crystal & symmetry & method & result & lab value \\
\hline
TaRbF$_{5}$ & C2/c, No. 15 & r2SCAN+rVV10 & calculated density 5.22 g/cm³; E$_{coh}$ per atom 5.20 eV/atom & - \\
MgS & Pm$\bar{3}$n, No. 223 & GGA-PBE & calculated density 1.65 g/cm³; ΔE vs. competing phases 81 meV/atom; E$_{coh}$ per atom 3.64 eV/atom & MgS (Fm-3m): density = 2.68 g/cm³ (pycnometry), cohesive energy = 739 kJ/mol (heats of formation) \\